We ran an independent-particle absorption spectrum (r²SCAN+rVV10, shifted to HSE06's gap) on trigonal Li4Mg2CS2 (space group No. 164) and found that its birefringence (λ = 589 nm) is 0.151, its n(589 nm) is 2.45 and its theoretical energy of the absorption threshold above the fundamental gap is 0.72 eV.

When PdAsP (space group P213) is calculated with r²SCAN, the net spin moment is 0.00 Bohr magnetons per atom.

We ran r²SCAN on rhombohedral Pd3Tl2Te2 (space group No. 166) and found that its formation enthalpy is -0.33 eV/atom.

When DySc(BO3)2 (space group C2) is calculated with HSE06 (remark: 4f levels left out), the theoretical direct gap E_g^dir is 6.66 eV.

When tetragonal BaPt2Al2 (space group No. 139) is calculated with r²SCAN, the fraction of incident solar radiation absorbed by a flat surface is 33 %, the Q_LSP (−ε′/ε″) at 633 nm is 1.03, the R at 633 nm is 73 %, the luminous transmittance in daylight (10 nm film) is 33 % and the reflectance difference between polarizations at 633 nm is 10 points.

When orthorhombic ScZr2CTe (space group No. 63) is calculated with r²SCAN, the theoretical bandgap is 0.00 eV.

We ran r²SCAN on cubic Sr2CoTaO6 (space group No. 225) and found that its average volume per atom is 11.7 Å³/atom.

We ran r²SCAN, for the best-conducting or the mean polarisation on tetragonal Mg6Pd (space group No. 139) and found that its lowest plasmon energy ħω_p (highest-conductivity or averaged polarization) is 10.81 eV.

In the lab, BaCuTeF (P4/nmm) shows a band gap of 2.3 eV (P4/nmm, 298 K, bulk). When tetragonal BaCuTeF (space group No. 129) is calculated with r²SCAN+rVV10, the theoretical bandgap is 1.17 eV.

When tetragonal LiAgSe (space group No. 129) is calculated with r²SCAN, the D_calc is 5.47 g/cm3, the energy above the convex hull of competing phases is 18 meV atom⁻¹ and the E_coh per atom is 3.09 eV/atom.

We ran a calculation of effective masses (r²SCAN on HSE06's structure, without spin-orbit coupling) on rhombohedral PZT 50/50 (space group No. 160) and found that its r2SCAN-calculated average m_h* is 0.70 m0, its electron effective mass for density of states calculations is 3.82 m0, its smallest principal value of the conduction-band effective mass tensor is 1.57 m0, its largest principal value of the conduction-band effective mass tensor is 1.74 m0, its energy of the next band above the CBM at the same k-point, relative to the CBM is 0.00 eV and its DOS effective mass m_d* for holes is 1.84 m0.

When orthorhombic Li3IrH4 (space group No. 63) is calculated with r²SCAN, the formation enthalpy is -0.48 eV/atom.

When monoclinic RbGaSe2 (space group No. 15) is calculated with r²SCAN, the formation enthalpy is -1.12 eV/atom.

We ran isotropic Eliashberg theory in r²SCAN on tetragonal ThBiSb (space group No. 129) and found that its T_c obtained from the isotropic Eliashberg equations with the r²SCAN functional is 0.0 K.

We ran r²SCAN, of the electrons alone, at long wavelengths on orthorhombic As2SO6 (space group No. 18) and found that its optical anisotropy Δn is 0.189 and its refractive index n is 1.799.

We ran r²SCAN+rVV10 on monoclinic LiClF2 (space group No. 12) and found that its D_calc is 2.65 g/cm3 and its E_coh per atom is 2.96 eV/atom.